Calculated properties

Within DFT (r2SCAN), S substituting for P in Cr4GeC2P [P-6m2] (1 in 4) is found to have a substitution energy E$_{sub}$ of -0.43 eV.

Cr substituting for Al (next to 3 C) in Al6C3N2 [R-3m] (1 in 18) was studied in DFT (PBEsol) (remark: doubtful), where its substitution energy E$_{sub}$ equals 1.44 eV.